Calculated properties

With DD-PBE0 on HSE06 geometries, we obtain for the Y_La-Y_La associate in hexagonal La₂O₃ (charge -1, spin 1/2, about C1 symmetry, nucleus: La with 7 O at 2.31 to 2.74 Å, 3.97 Å from the atom with the most spin) (remark: the defect's images may have set the spin's place; the isotropic part lacks core polarization) an isotropic part of the ¹³⁹La hyperfine tensor of 15.4 MHz and a b(¹³⁹La) (A∥ = a_iso + 2b) of 0.36 MHz.
With DD-PBE0 on HSE06 geometries, we obtain for the Cuᵢ-La_Hf associate in m-HfO₂ (charge +1, spin 1/2, about C1 symmetry, nucleus: La with 7 O at 2.23 to 2.46 Å, part of the defect, 3.07 Å from the atom with the most spin) (remark: hardly checked against measurements for such a metal; the isotropic part lacks core polarization) an isotropic part of the ¹³⁹La hyperfine tensor of -4.55 MHz and a b(¹³⁹La) (A∥ = a_iso + 2b) of 0.55 MHz.